First-principles data

Formula; Space group; Case; Method; Mean lattice thermal conductivity at 600 K by the Boltzmann equation in HSE06 [W/(m K)]; Lattice thermal conductivity in its worst direction at 600 K by the Boltzmann equation in HSE06 [W/(m K)]; Ratio of the best direction's lattice thermal conductivity to the worst's at 600 K by the Boltzmann equation in HSE06; Mean width of the phonons, as a share of their frequency, at 600 K by the Boltzmann equation in HSE06 [%]; Share of the lattice thermal conductivity that is tunnelling between modes at 600 K by the Boltzmann equation in HSE06 [%]
strontium copper oxide Sr₄Cu₂O₇; C2/m; temperature: 600; Boltzmann equation in the hybrid HSE06; 1.31; 1.18; 1.34; 6.80; 39.56
YVO₄ (yttrium vanadate); I4₁/amd; temperature: 600; Boltzmann equation in the hybrid HSE06; 4.55; 3.92; 1.48; 3.99; 13.50